Simulation summary

Crystal & Space group & Functional & Cell parameter a [angstrom] & Unit-cell parameter b [angstrom] & Lattice parameter c [angstrom] & Volumetric mass density [g/cm^3] & Mean nearest-neighbour (NN) spacing [angstrom] \\
\hline
GaIn3AsSb3 & Pmm2, No. 25 & PBEsol & 4.459 & 4.459 & 12.64 & 5.643 & 2.702 \\